[r2SCAN] YGaTeO6 in P-31c, neutral O vacancy, O-rich: defect formation enthalpy ΔH_f = 3.4 eV
[r2SCAN+rVV10] AcTe in Fm-3m, no. 225, neutral v_Te center, under tellurium-rich conditions: defect formation enthalpy ΔH_f = 4.3 eV
[r2SCAN] Pb2WO5 in C2/m, neutral O vacancy, O-rich: defect formation enthalpy ΔH_f = 4.0 eV
[r2SCAN] UNbC2 in R-3m, neutral C vacancy, C-rich: defect formation enthalpy ΔH_f = 1.6 eV
[r2SCAN] GdMoO4F in P21/c, no. 14, neutral v_Mo center, under molybdenum-rich conditions: defect formation enthalpy ΔH_f = 11.9 eV
[r2SCAN] Ti3Pd in Pm-3n, neutral Pd vacancy, Pd-rich: defect formation enthalpy ΔH_f = 4.2 eV
[r2SCAN] AgCuGa2O4 in P-6m2, neutral O vacancy, O-rich: defect formation enthalpy ΔH_f = 4.2 eV
[r2SCAN+rVV10] Ag2GaTe3 in Cc, no. 9, neutral v_Te center, under tellurium-rich conditions: defect formation enthalpy ΔH_f = 1.5 eV
[r2SCAN] K2AuBi in Cmcm, no. 63, neutral v_Bi center, under bismuth-rich conditions: defect formation enthalpy ΔH_f = 2.6 eV
[r2SCAN+rVV10] Ag2Te3S in Cc, no. 9, neutral v_Ag center, under silver-rich conditions: defect formation enthalpy ΔH_f = 0.2 eV
[r2SCAN+rVV10] wurtzite MgTe, neutral v_Mg center, under magnesium-rich conditions: defect formation enthalpy ΔH_f = 4.5 eV
[r2SCAN] lammerite (Cu3(AsO4)2) in P21/c, neutral O vacancy, O-rich: defect formation enthalpy ΔH_f = 2.0 eV
[r2SCAN] orthorhombic BiNbO4, neutral v_O center, under oxygen-rich conditions: defect formation enthalpy ΔH_f = 4.3 eV
[r2SCAN] Hf3Zr5N8 in R-3m, no. 166, neutral v_N center, under nitrogen-rich conditions: defect formation enthalpy ΔH_f = 3.5 eV
[r2SCAN+rVV10] Ta2Pd3Se8 in Pbam, no. 55, neutral v_Se center, under selenium-rich conditions: defect formation enthalpy ΔH_f = 2.2 eV
[r2SCAN+rVV10] InSb2Se3 in P-3m1, no. 164, neutral v_Se center, under selenium-rich conditions: defect formation enthalpy ΔH_f = 1.6 eV
[r2SCAN] ScFe6Ge6 in P6/mmm, no. 191, neutral v_Fe center, under iron-rich conditions: defect formation enthalpy ΔH_f = 1.0 eV
[r2SCAN] Zr2Fe3Si in P63/mmc, no. 194, neutral v_Fe center, under iron-rich conditions: defect formation enthalpy ΔH_f = 2.9 eV
[r2SCAN] orthorhombic LaScO3 in Pnma, no. 62, neutral v_O center, under oxygen-rich conditions: defect formation enthalpy ΔH_f = 6.9 eV
[r2SCAN] InSe3 in P1, no. 1, neutral v_In center, under indium-rich conditions: defect formation enthalpy ΔH_f = 2.4 eV
[HSE06] Cd2SiS4 in I-42m, neutral S vacancy, S-rich: defect formation enthalpy ΔH_f = 2.8 eV
[r2SCAN+U] Li9V21O40 in I-4, neutral O vacancy, O-rich: defect formation enthalpy ΔH_f = 4.8 eV
[r2SCAN] Zr2TiC3 in P-3m1, no. 164, neutral v_C center, under carbon-rich conditions: defect formation enthalpy ΔH_f = 0.7 eV
[r2SCAN+rVV10] Y2MoTe3O12 in Pnma, neutral O vacancy, O-rich: defect formation enthalpy ΔH_f = 3.1 eV